Simulation summary

* Cu$_3$SnTe$_4$ in #121, (101) surface plane: r2SCAN+rVV10 E$_{vac}$ − E$_F$ 5.1 eV
* CaCu6Ge2 in P4/mmm, (112) surface: r²SCAN E$_{vac}$ − E$_F$ 4.4 eV
* Ti8W7 in P42/mnm, (201) surface: r²SCAN E$_{vac}$ − E$_F$ 3.7 eV
* Fe$_{10}$AlB$_3$ in #225, (111) surface plane: r²SCAN E$_{vac}$ − E$_F$ 4.1 eV
* Ba$_2$TaO$_4$ in #139, (001) surface plane: r²SCAN E$_{vac}$ − E$_F$ 2.6 eV
* CaMg5Zn2 in Immm, (103) surface: r²SCAN E$_{vac}$ − E$_F$ 3.6 eV
* La3MgBi5 in P63/mcm, (0001) surface: r2SCAN+rVV10 E$_{vac}$ − E$_F$ 3.9 eV
* SrAu2Al2 in I4/mmm, (102) surface: r²SCAN E$_{vac}$ − E$_F$ 3.5 eV
* YCu$_2$Si$_2$ in #139, (102) surface plane: r²SCAN E$_{vac}$ − E$_F$ 3.6 eV
* ZrAuGa in P-6m2, (0001) surface: r²SCAN E$_{vac}$ − E$_F$ 2.9 eV
* HfCuGe$_2$ in #129, (111) surface plane: r²SCAN E$_{vac}$ − E$_F$ 4.6 eV
* MnNi$_7$As$_2$ in #139, (103) surface plane: r²SCAN E$_{vac}$ − E$_F$ 4.5 eV